{"formula": "bond scission of adsorbed POF3 that gives PF2O* and F* on rhodium (100)", "xc": "harmonic transition-state theory on r²SCAN+rVV10//rev-vdW-DF2", "remark": "the same calculation in rev-vdW-DF2 missed its lab check on barriers", "log10 of the forward rate constant in s⁻¹ at 200 °C": 11.1, "log10 of the forward rate constant in s⁻¹ at 300 °C": 11.5, "log10 of the forward rate constant in s⁻¹ at 400 °C": 11.7, "log10(k_rev/s⁻¹) at 300 °C, per site at unit coverages": 3.2, "log10 of the reaction probability per gas-surface collision at 300 °C": 0.0}
{"formula": "the reaction cyclo[CH(O)CH2CH2CHCHCH2CH2CH]* → cyclo[CCH(O)CH2CH2CHCHCH2CH2]* + H* on Ir(100)", "xc": "harmonic transition-state theory on RPBE//rev-vdW-DF2", "remark": "no saddle was found on the path", "log10 of the forward rate constant in s⁻¹ at 200 °C": 13.0, "log10 of the forward rate constant in s⁻¹ at 300 °C": 13.1, "log10 of the forward rate constant in s⁻¹ at 400 °C": 13.1, "log10(k_rev/s⁻¹) at 300 °C, per site at unit coverages": 5.0}